{"formula": "PdMnCaAs2", "sg": "I-4m2", "xc": "r²SCAN", "nearest neighbours (Mn–As) [Å]": 2.54, "nearest neighbours (Pd–As) [Å]": 2.54, "nearest neighbours (Ca–As) [Å]": 3.22}
{"formula": "AlPdNiMn", "sg": "I-4m2", "xc": "r²SCAN", "nearest neighbours (Mn–Ni) [Å]": 2.60, "nearest neighbours (Mn–Pd) [Å]": 2.60, "nearest neighbours (Ni–Al) [Å]": 2.60}
{"formula": "Ti7S12", "sg": "P-1", "xc": "r²SCAN", "nearest neighbours (Ti–S) [Å]": 2.35}
{"formula": "BaPtP2", "sg": "P2/m", "xc": "r²SCAN", "nearest neighbours (P–P) [Å]": 2.26, "nearest neighbours (Pt–P) [Å]": 2.40, "nearest neighbours (Ba–P) [Å]": 3.19}
{"formula": "RbCuCl3", "sg": "C2/c", "xc": "r2SCAN+U+rVV10", "nearest neighbours (Cu–Cl) [Å]": 2.30, "nearest neighbours (Rb–Cl) [Å]": 3.36}
{"formula": "CsC6", "sg": "P63/mmc", "xc": "r²SCAN", "nearest neighbours (C–C) [Å]": 1.43, "nearest neighbours (Cs–C) [Å]": 3.29}
{"formula": "Zn3CoTi4", "sg": "P4/mmm", "xc": "r²SCAN", "nearest neighbours (Ti–Co) [Å]": 2.58, "nearest neighbours (Ti–Zn) [Å]": 2.71}
{"formula": "La3Rh2Cu4", "sg": "C2/m", "xc": "r²SCAN", "nearest neighbours (Cu–Cu) [Å]": 2.41, "nearest neighbours (Rh–Cu) [Å]": 2.51, "nearest neighbours (La–Rh) [Å]": 3.06}
{"formula": "Rb3SbO3Se", "sg": "R3c", "xc": "r2SCAN+rVV10", "nearest neighbours (Sb–O) [Å]": 1.89, "nearest neighbours (Sb–Se) [Å]": 2.48, "nearest neighbours (Rb–O) [Å]": 2.73}
{"formula": "Zn2Cu2MgLa", "sg": "P-3m1", "xc": "r²SCAN", "nearest neighbours (Cu–Zn) [Å]": 2.48, "nearest neighbours (Mg–Cu) [Å]": 2.81, "nearest neighbours (La–Zn) [Å]": 3.29}
{"formula": "VCs3O3S", "sg": "P2_1/m", "xc": "r2SCAN+rVV10", "nearest neighbours (V–O) [Å]": 1.69, "nearest neighbours (V–S) [Å]": 2.24, "nearest neighbours (Cs–O) [Å]": 2.91}
{"formula": "RhNi2Ca2Ge2", "sg": "Pmma", "xc": "r²SCAN", "nearest neighbours (Ni–Ge) [Å]": 2.37, "nearest neighbours (Rh–Ge) [Å]": 2.51, "nearest neighbours (Ca–Ni) [Å]": 2.77, "nearest neighbours (Ca–Ge) [Å]": 3.05}
{"formula": "LaNiCu2Al4", "sg": "R-3m", "xc": "r²SCAN", "nearest neighbours (Ni–Al) [Å]": 2.42, "nearest neighbours (Cu–Al) [Å]": 2.47, "nearest neighbours (La–Al) [Å]": 3.19}
{"formula": "BaTi3B4O12", "sg": "C2", "xc": "r2SCAN+U", "nearest neighbours (B–O) [Å]": 1.33, "nearest neighbours (Ti–O) [Å]": 1.87, "nearest neighbours (Ba–O) [Å]": 2.58}
{"formula": "SrSc2Pt9", "sg": "R-3m", "xc": "r²SCAN", "nearest neighbours (Pt–Pt) [Å]": 2.60, "nearest neighbours (Sc–Pt) [Å]": 3.04, "nearest neighbours (Sr–Pt) [Å]": 3.09}
{"formula": "TlNa2CsCl6", "sg": "R3", "xc": "r2SCAN+rVV10", "nearest neighbours (Tl–Cl) [Å]": 2.62, "nearest neighbours (Na–Cl) [Å]": 2.73, "nearest neighbours (Cs–Cl) [Å]": 3.32}
{"formula": "Sn5La3", "sg": "Cmcm", "xc": "r²SCAN", "nearest neighbours (Sn–Sn) [Å]": 3.04, "nearest neighbours (La–Sn) [Å]": 3.22}
{"formula": "UPbNa2O6", "sg": "R3", "xc": "r²SCAN", "nearest neighbours (U–O) [Å]": 2.07, "nearest neighbours (Pb–O) [Å]": 2.16, "nearest neighbours (Na–O) [Å]": 2.35}
{"formula": "Tl3KF6", "sg": "I4/m", "xc": "r²SCAN", "nearest neighbours (Tl–F) [Å]": 2.17, "nearest neighbours (K–F) [Å]": 2.53}
{"formula": "MoW2V", "sg": "F-43m", "xc": "r²SCAN", "nearest neighbours (V–Mo) [Å]": 2.70, "nearest neighbours (V–W) [Å]": 2.70, "nearest neighbours (W–W) [Å]": 2.70}
{"formula": "Cu2MgCa2", "sg": "C2/c", "xc": "r²SCAN", "nearest neighbours (Cu–Cu) [Å]": 2.43, "nearest neighbours (Mg–Cu) [Å]": 2.73, "nearest neighbours (Ca–Cu) [Å]": 3.07}
{"formula": "Sn3AuCu4La2", "sg": "P-4m2", "xc": "r²SCAN", "nearest neighbours (Cu–Sn) [Å]": 2.53, "nearest neighbours (Cu–Au) [Å]": 2.60, "nearest neighbours (La–Cu) [Å]": 3.38}
{"formula": "Y3Cu7Al2", "sg": "R-3m", "xc": "r²SCAN", "nearest neighbours (Cu–Al) [Å]": 2.50, "nearest neighbours (Cu–Cu) [Å]": 2.57, "nearest neighbours (Y–Cu) [Å]": 2.99, "nearest neighbours (Y–Al) [Å]": 3.02}
{"formula": "CrCoRh", "sg": "Cmcm", "xc": "r²SCAN", "nearest neighbours (Co–Rh) [Å]": 2.56, "nearest neighbours (Cr–Rh) [Å]": 2.60}
{"formula": "NdPrGeI2", "sg": "P3m1", "xc": "r2SCAN+rVV10", "nearest neighbours (Nd–Ge) [Å]": 3.00, "nearest neighbours (Pr–Ge) [Å]": 3.02, "nearest neighbours (Nd–I) [Å]": 3.24, "nearest neighbours (Pr–I) [Å]": 3.26}
{"formula": "K2SrCu(NO2)6 (potassium strontium hexanitrocuprate(II))", "sg": "Fmmm", "xc": "r²SCAN", "nearest neighbours (N–O) [Å]": 1.24, "nearest neighbours (Cu–N) [Å]": 2.03, "nearest neighbours (Sr–O) [Å]": 2.69, "nearest neighbours (K–O) [Å]": 3.02}
{"formula": "C13H19NO3", "sg": "P2_1", "xc": "r2SCAN+rVV10", "nearest neighbours (H–O) [Å]": 0.98, "nearest neighbours (C–H) [Å]": 1.08, "nearest neighbours (C–O) [Å]": 1.36, "nearest neighbours (C–C) [Å]": 1.38, "nearest neighbours (C–N) [Å]": 1.45}
{"formula": "WMnMgO6", "sg": "P4_2nm", "xc": "r2SCAN+U", "nearest neighbours (W–O) [Å]": 1.89, "nearest neighbours (Mn–O) [Å]": 1.90, "nearest neighbours (Mg–O) [Å]": 2.02}
{"formula": "Cs3EuSb2O6", "sg": "P-3m1", "xc": "r²SCAN", "nearest neighbours (Sb–O) [Å]": 1.94, "nearest neighbours (Eu–O) [Å]": 2.35, "nearest neighbours (Cs–O) [Å]": 3.17}
{"formula": "V2AmK2RbO8", "sg": "P-3m1", "xc": "r²SCAN", "nearest neighbours (V–O) [Å]": 1.65, "nearest neighbours (Am–O) [Å]": 2.31, "nearest neighbours (K–O) [Å]": 2.58, "nearest neighbours (Rb–O) [Å]": 3.09}
{"formula": "Pt4PdY2Si3", "sg": "P-4m2", "xc": "r²SCAN", "nearest neighbours (Pt–Si) [Å]": 2.29, "nearest neighbours (Pd–Pt) [Å]": 2.59, "nearest neighbours (Y–Pt) [Å]": 3.07}
{"formula": "Ba2Rh5Ge4", "sg": "Fmmm", "xc": "r²SCAN", "nearest neighbours (Rh–Ge) [Å]": 2.45, "nearest neighbours (Ba–Ge) [Å]": 3.41}